Simulation summary

[r2SCAN+rVV10] amorphous HfO2 with a surface OH density of 6.7 nm⁻², surface O atom (bonded to 2 Hf; accepting an H bond from N; 1.4 Å below the adsorbate-free surface's top heavy atom) beside reacted Hf(NMe2)4 (turned into C8H25HfN4 (with H from the slab, on Hf and O)), areal coverage of 0.84 per square nanometer (remark: one small patch, and a learned potential made the glass; other products may be lower): d(O–Hf) = 2.02 Å, H···acceptor distance of the hydrogen bond accepted from N = 1.78 Å